{"formula": "α-cristobalite SiO2(101) with 4.9 single silanols per nm²", "case": "etch step (*CH2)Si(CH3)3 + HF(g) + NH3(g) → *CH3 + NH3(g) + SiF(CH3)3(g) (HF breaking the last Si-C back bond, with NH3 as the proton's relay), 1.63 nm² cell", "xc": "r²SCAN+rVV10", "zero-point vibrational energy (ZPVE) correction to the coadsorption energy of the two unreacted molecules [eV]": 0.16, "zero-point vibrational energy (ZPVE) correction to the reaction energy, with reactants and products at infinite separation [eV]": 0.10}
{"formula": "Ge(111):H (1 H per top Ge)", "case": "etch step (*Ge)GeF3 + HF(g) + HF(g) → *GeH + GeF4(g) + HF(g) (HF breaking the last Ge-Ge back bond, with a second HF as the proton's relay; once the site has reacted with 2 HF), cell area 1.25 nm²", "xc": "r²SCAN+rVV10", "zero-point vibrational energy (ZPVE) correction to the coadsorption energy of the two unreacted molecules [eV]": 0.16}